Compound  Case  Functional  Remark  Result
O interstitial in 2:1:2 (In:Ga:Zn) amorphous In-Ga-Zn oxide  site hosting a peroxide anion at net defect charge 0, cation–O distances 1.95 Å (Zn) and 2.14 Å (In) for one atom, 2.17 and 2.34 Å (both In) for the other, electron chemical potential at the CBM, ½O2 reference state  r²SCAN  a learned potential made the glass; not checked against measurements, and a related check on crystals missed; one site in one model  formation energy (charge -2) -0.26 eV
CH3CHCHC adsorbed on Rh(100)  -  rev-vdW-DF2  this method missed its lab check  formation energy (against CH4(g) and H2(g)) 2.71 eV